[DFT (r2SCAN)] amorphous InGaZnO₄ (a-InGaZnO₄), Zn atom (bonded to 4 O; 3.75 Å from the defect) at an O vacancy holding one H (charge +1; as H on metal; the missing O was bonded to 1 In, 1 Ga and 1 Zn; nearest metals In at 1.9 Å, Ga at 2.3 Å, Zn at 2.4 Å, In at 2.8 Å and In at 3.4 Å) (remark: not checked against measurements; a learned potential made the glass; without the cell's charged background, about 0.2 eV higher per unit of positive charge; with the core hole its sign may differ): ΔEB(Zn 1s, initial state) with respect to the pristine-film Zn average = -0.48 eV, change in the atom's initial-state Zn 1s binding energy on introducing the defect = 0.03 eV